Computed values

compound & symmetry & case & lab value & method & remark & result \\
\hline
ScBN$_{2}$ & P3m1, no. 156 & fixed AlBN$_{2}$ cell & - & DFT-LDA & - & computed bandgap energy 0.0 eV \\
ordered KTa$_{0.75}$Nb$_{0.25}$O$_{3}$ & Im$\bar{3}$m, no. 229 & +2% (111) biaxial strain, out-of-plane dimension fixed & - & HSE & - & computed smallest direct gap 3.194 eV; strain energy 14.24 meV per atom; average in-plane stress (tensile positive) 9.028 GPa \\
MnFe$_{3}$PdNi$_{5}$ & Pmm2, no. 25 & - & - & GGA-PBEsol & - & ΔH$_{f}$ 0.0 eV per atom \\
FeRh & Pmma, no. 51 & - & FeRh (CsCl type, Pm-3m): ordered moment = 3.3 μB (for Fe, antiferromagnetic phase, neutron diffraction) & GGA-PBEsol & not the ground state & N(E) within ~0.2 eV of E$_{F}$ 1.567 states/eV per atom; spin polarization near E$_{F}$ 29.88 %; largest atomic spin magnetic moment 1.992 μB \\
HfFePtSi$_{2}$ & I$\bar{4}$m2, no. 119 & - & - & HSE & - & volume 14 Å³/atom \\
Na$_{2}$YBiTe$_{4}$ & P2/m, no. 10 & - & - & HSE & - & volume 32 Å³/atom \\
Ti2AgAl3 & P63/mmc & - & - & EAM (force field) & doubtful: it relaxed to a cell whose proportions differ from the given one's by over 8% & lowest Γ-point phonon frequency excluding acoustic modes (imaginary reported as negative) -72.03 1/cm \\
ordered Zn$_{0.2}$Hg$_{0.8}$S$_{0.8}$Se$_{0.2}$ & P1, no. 1 & - & - & Stillinger-Weber (force field) & - & volume 25 Å³/atom \\
chalcopyrite-type CuPN$_{2}$ & - & -2.4% uniaxial strain parallel to [001] & - & WC & doubtful & hole effective mass (harmonic mean over directions) 2.122 m_e \\
Yb4Sb2O & I4/mmm & on the lattice of Yb4As2O & - & HSE & - & strong-absorption edge at α = 10 × 10⁴ cm⁻¹ 2.183 eV; reflectivity at 589 nm 29.66 %; index of refraction at 589 nm 3.338; extinction coefficient k at 589 nm 0.407; index of refraction at 193 nm 1.904; extinction coefficient k at 193 nm 1.776 \\
FeRu$_{5}$Si$_{4}$ & P4/mmm, no. 123 & - & - & HSE & not the ground state & net spin moment 0.5 μB/atom \\
Se$_{2}$S & P1, no. 1 & -2.4% biaxial strain parallel to (001) & - & TASK & - & hole effective mass (harmonic mean over directions) 1.932 m_e \\